Computed values

Q: What does DFT (PBEsol) give for the (100) surface of Mn2AlB2 MAB phase in Cmmm (8.6 Å film)?
A: The net moment is 0.5 μB/atom.

Task: estimate the DFT (PBEsol) result for the (11-20) surface of VSe in P63/mmc (7.3 Å film) (remark: not the ground state).
Answer: net moment 1.0 μB/atom

Task: estimate the revPBE result for NiAs-type CrSb in P63/mmc.
Answer: net moment 1.5 μB/atom

Task: estimate the DFT (PBEsol) result for orthorhombic Al4AuCoMn2 in Pmmm.
Answer: net moment 0.5 μB/atom

Task: estimate the HSE06 hybrid DFT result for GdCl3 in P63/m.
Answer: net moment 1.8 μB/atom
In the lab, it shows a saturation moment per atom of 1.75 μB.

Task: estimate the DFT (PBE) result for the (010) surface of orthorhombic MnNiP in Pnma (3.4 Å thin film).
Answer: net moment 1.2 μB/atom

Q: What does DFT (PBEsol) give for a (110) film of cadmium oxide (around 9 angstroms thick, outermost cadmium swapped out for copper)?
A: The net moment is 0.1 μB/atom.

Task: estimate the DFT (PBE) result for L10 GaMn in P4/mmm.
Answer: net moment 1.2 μB/atom

Q: What does DFT (PBE) give for CoCu in P-6m2?
A: The net moment is 0.8 μB/atom.

Q: What does DFT (PBE) give for a (010) film of iron ditelluride (around 9 angstroms thick, outermost tellurium swapped out for selenium)?
A: The net moment is 0.3 μB/atom.

Q: What does r2SCAN+rVV10 give for rhombohedral BiO6Ru2Ti in R3?
A: The net moment is 0.1 μB/atom.

Q: What does DFT (PBE) give for the (110) surface of tetragonal Mn2NiZn in P4/mmm (4.1 Å thin film)?
A: The net moment is 2.1 μB/atom.